Computed values

According to r2SCAN+DMFT at 600 K with a fixed double counting, paramagnetic, from the conductivity under 0.5 eV, MnFe₄Ge₃ (Pm) has a plasma energy ħω_p from σ1(ω) below 0.5 eV in dynamical mean-field theory of 3.36 eV.